DFT results

Crystal  Case  Theory  Remark  Arrhenius activation energy of the reaction from the adsorbed state (250 °C) [eV]  Log10 of the rate constant of the reaction from the adsorbed state in s⁻¹ (250 °C)  Log10 of the reverse rate constant in s⁻¹ (250 °C)  Log10 of the reaction probability per collision (250 °C)
methylated amorphous SiO2 (a model of SiOCH), with 2.8 Si-CH3 and 1.4 OH per nm²  reaction O-H* + SiH2I2 → O-SiH2I* + HI, 1.45 nm² cell, gas at 10 Pa  transition-state theory on HSE06-D3(BJ)//r²SCAN+rVV10  r2SCAN+rVV10 missed its lab check on sticking probabilities; one patch of a glass that a learned potential made; the slab may have a lower form  0.92  2.2  1.1  -7.7